Computed values

Q: What does PBEsol on r²SCAN geometries give for an interstitial lithium atom at a (110)-oriented antiphase boundary in SiC (carborundum) in #216 (after sliding sideways from the ideal structure, charge +1) (remark: not checked against measurements)?
A: The segregation energy at the lowest-energy site in the fault (negative = bound) is 0.391 eV and the E_seg at the most stable site near the fault, negative for binding is -0.032 eV.

Q: What does PBEsol on r²SCAN geometries give for Ca replacing Ru at the coherent twin interface with (10-11) twin plane in Ru (elemental ruthenium) in #194 (remark: not checked against measurements)?
A: The segregation energy E_seg at the fault-plane site with the smaller atomic volume, negative if segregation is favourable is 0.168 eV and the E_seg at the most stable site near the fault, negative for binding is -0.615 eV.